* Rb2GeBr3Cl2I (P1, #1): DFT (r2SCAN) (remark: doubtful: it includes the strain energy of another functional's geometry) E_rel (reference: Cm ordering, 60% unlike pairs) -1.175 meV per atom